Calculated properties

At the r²SCAN level, the (100) surface plane of GaTi2V (space group P4/mmm) shows a surface energy of 1.98 J/m².

At the r²SCAN level, Al7Co2Fe5 (space group P2/m) shows a shear modulus G of 98 GPa and a Young's modulus E of 241 GPa.